Calculated properties

We ran r2SCAN+rVV10 on a single Mo adatom on Al(111) with W in a quarter of its top layer (remark: the adatom is partly embedded, or the surface buckles under it; the added element's arrangement is assumed) and found that its energy change on exchange with a surface atom is -1.782 eV.